DFT results

Q: What does ωB97M-V/SMD//B3LYP-D4 give for the aqueous cleavage of the Ge-Ge bond of GeF3-GeH3 (a cluster model of germanium) by HF2⁻ (3 further explicit waters, etchant at 1 mol/L, associative path) (remark: this method missed its lab check)?
A: The reactant-complex free energy at 25 °C, referenced to the free reactants is 29.5 kJ mol⁻¹, the free energy of intermediate 1 (adduct) at 25 °C with respect to the separated reactants is -1.5 kJ mol⁻¹, the ΔG(TS2, Ge–F formation + H transfer) vs. separated reactants at 25 °C is 12.5 kJ mol⁻¹, the ΔG(IM2) relative to isolated reactants (adduct, T = 25 °C) is 11.1 kJ mol⁻¹, the Gibbs energy of the third transition state relative to the separated reactants (Ge-Ge breaks, 25 °C) is 129.0 kJ/mol and the relative Gibbs energy of IM3 at 25 °C (bond broken, new group bound to the center, separated reactants = 0) is 115.0 kJ mol⁻¹.

Q: What does ωB97M-V/C-PCM//B3LYP-D4 give for the aqueous oxidation of the Si-As bond of Si(OH)3-AsH2 (a cluster model of arsenic-doped silicon) by HO2⁻ (3 further explicit waters, etchant at 1 mol/L, multistep oxidation) (remark: this method missed its lab check)?
A: The reactant-complex free energy at 25 °C, referenced to the free reactants is -25.1 kJ mol⁻¹, the Gibbs free energy of the first transition state (Si-O bond formation) relative to the separated reactants at 25 °C is 16.2 kJ mol⁻¹, the free energy of the adduct intermediate relative to the isolated reactants at 25 °C is -8.9 kJ mol⁻¹, the ΔG(isolated reactants → TS2) at 25 °C (As-O formation, Si-As and O-O cleavage and H transfer in TS2) is 10.4 kJ mol⁻¹ and the ΔG of the product complex vs. separated reactants (25 °C) is -398.8 kJ mol⁻¹.

Q: What does ωB97M-V/SMD//B3LYP-D4 give for the aqueous cleavage of the Si-N bond of SiF3-N(SiH3)2 (a cluster model of silicon nitride) by NH2OH (by its O) (plus 3 explicit H2O, etchant conc. 1 M, proceeding associatively) (remark: this method missed its lab check)?
A: The reactant-complex free energy at 25 °C, referenced to the free reactants is 26.7 kJ mol⁻¹, the free energy of TS1 (Si–O formation with H transfer) relative to the isolated reactants at 25 °C is 37.8 kJ mol⁻¹, the free energy of intermediate 1 (adduct) at 25 °C with respect to the separated reactants is -25.2 kJ mol⁻¹, the ΔG(separated reactants → TS2) at 25 °C with 2 H transfers in TS2 is 31.7 kJ mol⁻¹, the ΔG(IM2) relative to isolated reactants (adduct, T = 25 °C) is 10.6 kJ mol⁻¹ and the free-energy change at 25 °C on going from the isolated reactants to the third transition state (formation of the Si-O bond) is 28.3 kJ mol⁻¹.

Q: What does ωB97M-V/SMD//B3LYP-D4 give for the aqueous cleavage of the Ga-P bond of GaCl2(H2O)-PH2 (a cluster model of GaP) by H3PO4 (3 further explicit waters, etchant at 1 mol/L, a path on which the metal first binds the new group) (remark: this method missed its lab check; includes the metal's uptake of water; the metal may hold too few waters)?
A: The reactant-complex free energy at 25 °C, referenced to the free reactants is 8.7 kJ mol⁻¹, the Gibbs free energy of the first transition state (Ga-O bond formation) relative to the separated reactants at 25 °C is 38.5 kJ mol⁻¹, the free energy of intermediate 1 (bond not yet cleaved, new ligand other than water bound to the metal) at 25 °C with respect to the separated reactants is -14.3 kJ mol⁻¹, the ΔG(separated reactants → TS2) at 25 °C with 2 H transfers in TS2 is 35.6 kJ mol⁻¹, the ΔG of the second intermediate vs. separated reactants (bond intact, new ligand other than H2O on the metal, 25 °C) is -4.0 kJ mol⁻¹ and the free energy at 25 °C of the third activated complex (cleavage of the Ga-P bond) with the separated reactants taken as zero is 0.1 kJ mol⁻¹.

Q: What does LC-ωPBE-D3(BJ)/SMD//B3LYP-D4 give for the aqueous cleavage of the Al-O bond of Al(OH)F(H2O)-OAl(OH)2(H2O) (a cluster model of Al2O3) by water (3 further explicit waters, in pure water, hydrolysis) (remark: this method missed its lab check; includes the metal's uptake of water; the metal may hold too few waters; forms with a further bridge, which can be much lower, were left out)?
A: The reactant-complex free energy at 25 °C, referenced to the free reactants is -14.5 kJ mol⁻¹, the Gibbs energy of the transition state relative to the separated reactants (Al-O breaks and H transfer, 25 °C) is 21.5 kJ/mol and the ΔG of the product complex vs. separated reactants (25 °C) is 3.0 kJ mol⁻¹.

Q: What does ωB97M-V/C-PCM//B3LYP-D4 give for the aqueous cleavage of the Si-N bond of SiF3-NHSiH3 (a cluster model of silicon nitride) by water (helped by NH4⁺) (3 further explicit waters, etchant at 1 mol/L, associative path) (remark: this method missed its lab check)?
A: The reactant-complex free energy at 25 °C, referenced to the free reactants is 33.4 kJ mol⁻¹, the Gibbs free energy of the first transition state (Si-O bond formation) relative to the separated reactants at 25 °C is 37.9 kJ mol⁻¹, the free energy of intermediate 1 (adduct) at 25 °C with respect to the separated reactants is 29.8 kJ mol⁻¹, the ΔG(IM2) relative to isolated reactants (adduct, T = 25 °C) is 45.3 kJ mol⁻¹, the ΔG(INT3, adduct) vs. separated reactants at 25 °C is -4.5 kJ mol⁻¹ and the ΔG of the product complex vs. separated reactants (25 °C) is -36.7 kJ mol⁻¹.

Task: estimate the PBE0-D3(BJ)/SMD//B3LYP-D4 result for the H2O2-induced oxidation in water of the Ge–Si linkage in a Ge(SiH3)3–SiH3 cluster representing SiGe (one-step oxidation, [etchant] = 1 M, 3 extra explicit H2O) (remark: this method missed its lab check).
Answer: reactant-complex free energy at 25 °C, referenced to the free reactants 28.6 kJ mol⁻¹, Gibbs energy of the transition state relative to the separated reactants (Ge-O forms, Si-O forms, Ge-Si breaks, O-O breaks and 3 H transfers, 25 °C) 112.6 kJ/mol and ΔG of the product complex vs. separated reactants (25 °C) -361.0 kJ mol⁻¹

Task: estimate the r²SCAN-D4/SMD//B3LYP-D4 result for the aqueous cleavage of the B-N bond of B(NH2)(OH)-NHB(NH2)2 (a cluster model of boron nitride) by HF with H3O⁺ (associative route in 1 M pre-associated etchant with 3 extra explicit solvent waters) (remark: this method missed its lab check).
Answer: reactant-complex free energy at 25 °C, referenced to the free reactants -25.0 kJ mol⁻¹, Gibbs free energy of the first transition state (B-F bond formation) relative to the separated reactants at 25 °C -17.2 kJ mol⁻¹, free energy of intermediate 1 (adduct) at 25 °C with respect to the separated reactants -68.9 kJ mol⁻¹, ΔG(separated reactants → TS2) at 25 °C with 3 H transfers in TS2 -35.3 kJ mol⁻¹, ΔG(IM2) relative to isolated reactants (adduct, T = 25 °C) -81.1 kJ mol⁻¹ and ΔG of the product complex vs. separated reactants (25 °C) -100.0 kJ mol⁻¹

Task: estimate the ωB97M-V/SMD//B3LYP-D4 result for the aqueous cleavage of the Ge-H bond of GeH(GeH3)2-H (a cluster model of germanium) by acid hydrolysis with H3O⁺ (direct mechanism with no adduct intermediate, 3 additional explicit waters, etchant concentration 1 mol/L) (remark: this method missed its lab check).
Answer: reactant-complex free energy at 25 °C, referenced to the free reactants 32.2 kJ mol⁻¹, ΔG‡ vs. separated reactants (Ge–O formation, Ge–H cleavage, 2 H transfers, 25 °C) 140.5 kJ mol⁻¹ and ΔG of the product complex vs. separated reactants (25 °C) 27.5 kJ mol⁻¹

Q: What does ωB97M-V/SMD//B3LYP-D4 give for peracetic acid (PAA) oxidation of the Si–Si bond of the Si model cluster SiH(OH)2–SiH3 in aqueous solution (with 3 extra water molecules treated explicitly, 1 mol L⁻¹ etchant, oxidation via a multistep mechanism) (remark: this method missed its lab check)?
A: The reactant-complex free energy at 25 °C, referenced to the free reactants is 17.2 kJ mol⁻¹, the free energy of the adduct intermediate relative to the isolated reactants at 25 °C is 71.4 kJ mol⁻¹, the free energy of the second transition state (Si–O bond forming, Si–Si and O–O bonds breaking, hydrogen transfer) with respect to the isolated reactants at 25 °C is 71.9 kJ mol⁻¹ and the ΔG of the product complex vs. separated reactants (25 °C) is -543.6 kJ mol⁻¹.

Q: What does LC-ωPBE-D3(BJ)/SMD//B3LYP-D4 give for Si–O hydrolysis (cluster: Si(OSiH3)(OH)2-OSiH3, model for: SiO2, reagent and solvent: water) (model with 3 extra explicit waters, reacting associatively in pure water) (remark: this method missed its lab check)?
A: The reactant-complex free energy at 25 °C, referenced to the free reactants is 11.7 kJ mol⁻¹, the free energy of intermediate 1 (adduct) at 25 °C with respect to the separated reactants is 56.2 kJ mol⁻¹, the ΔG(IM2) relative to isolated reactants (adduct, T = 25 °C) is 89.9 kJ mol⁻¹, the ΔG(INT3, adduct) vs. separated reactants at 25 °C is 80.3 kJ mol⁻¹ and the ΔG of the product complex vs. separated reactants (25 °C) is 26.9 kJ mol⁻¹.

Task: estimate the ωB97M-V/SMD//B3LYP-D4 result for the aqueous cleavage of the Si-Si bond of Si(SiH3)(CH3)(OH)-SiH3 (a cluster model of silicon with carbon) by F⁻ (plus 3 explicit H2O, etchant conc. 1 M, proceeding associatively) (remark: this method missed its lab check).
Answer: reactant-complex free energy at 25 °C, referenced to the free reactants 22.5 kJ mol⁻¹, Gibbs free energy of the first transition state (Si-F bond formation) relative to the separated reactants at 25 °C 54.0 kJ mol⁻¹, free energy of intermediate 1 (adduct) at 25 °C with respect to the separated reactants 48.1 kJ mol⁻¹, Gibbs free energy of TS2 (Si–Si bond cleavage) relative to the separated reactants at 25 °C 58.1 kJ mol⁻¹, ΔG of the second intermediate vs. separated reactants (bond broken, new group bound to the center, 25 °C) 39.0 kJ mol⁻¹ and Gibbs free energy change at 25 °C from the isolated reactants to the third transition state (transfer of hydrogen) 42.4 kJ mol⁻¹